Calculated properties

ordered CuAl0.5Ga0.5Te2 (I-4, no. 82) by DFT-HSE06 (remark: doubtful: it includes the strain energy of another functional's geometry) → E_mix (ref. CuAlTe2 and CuGaTe2, both I-42d) 0.580 meV atom⁻¹